DFT results

Calculations on the point defect Cr<sub>Hf</sub> in HZO [Pc] (polar orthorhombic phase, Hf and Zr in alternate (001) planes, charge -1, spin 3/2, about C1 symmetry, nucleus: Zr with 7 O at 2.04 to 2.27 Å, 3.36 Å from the atom with the most spin) with DD-PBE0 on HSE06 geometries (remark: hardly checked against measurements for such a metal; the isotropic part lacks core polarization) yield an axial ⁹¹Zr hyperfine coupling b (A∥ = a + 2b) of -0.29 MHz. Calculations on Mg on Zr's site next to a vacancy of O in monoclinic ZrO2 [P21/c] (charge +1, spin 1/2, on the O site with 3 Zr at a mean 2.09 Å, about C1 symmetry, nucleus: Zr with 7 O at 2.04 to 2.28 Å, 4.64 Å from the atom with the most spin) with PBEsol on HSE06 geometries (remark: this charge is never the stable one; the isotropic part lacks core polarization) yield an axial ⁹¹Zr hyperfine coupling b (A∥ = a + 2b) of -1.44 MHz.